According to r2SCAN, of the electrons alone, at long wavelengths, LaRhSe (F-43m, no. 216) has a birefringence magnitude of 0.000 and a refractive index of 3.745. According to r2SCAN, of the electrons alone, bismuth selenobromide (Pnma, no. 62) has a birefringence magnitude of 0.563 and a refractive index of 2.779. According to r2SCAN, of the electrons alone, at long wavelengths, KNa2PO4 (P-1) has a birefringence magnitude of 0.015 and a refractive index of 1.518. At the r2SCAN, of the electrons alone, at long wavelengths level, RaHfSeS2 (Ima2, no. 46) shows a birefringence magnitude of 0.027 and a refractive index of 2.897. At the r2SCAN, of the electrons alone, at long wavelengths level, sodium tin bromide (R3c, no. 161) shows a birefringence magnitude of 0.000 and a refractive index of 2.032. At the r2SCAN, of the electrons alone, at long wavelengths level, GaPO4 (C2221) shows a birefringence magnitude of 0.011 and a refractive index of 1.592. Experiment gives GaPO4 (quartz type, P3121) a refractive index of 1.603 (at 589 nm). According to r2SCAN, of the electrons alone, at long wavelengths, LaAgCdAs2 (P3m1, no. 156) has a birefringence magnitude of 0.079 and a refractive index of 3.840. According to r2SCAN, of the electrons alone, at long wavelengths, YAgTe2 (P-421m) has a birefringence magnitude of 0.143 and a refractive index of 3.124. At the r2SCAN, of the electrons alone level, niobium oxide dichloride (C2, no. 5) shows a birefringence magnitude of 0.583 and a refractive index of 2.203. At the r2SCAN, of the electrons alone, at long wavelengths level, PdSiSe (P213, no. 198) shows a birefringence magnitude of 0.000 and a refractive index of 4.929. According to HSE06, of the electrons alone, at long wavelengths, Li4BN2(N3) (Cmmm, no. 65) has a birefringence magnitude of 0.404 and a refractive index of 1.636. According to r2SCAN, of the electrons alone, at long wavelengths, KAs4O6(N3) (P6/mmm) has a birefringence magnitude of 0.142 and a refractive index of 1.841.